First-principles data

(010)-oriented monoclinic HNaO surface, 5.1 Å slab by DFT-r2SCAN => electron affinity 1.36 eV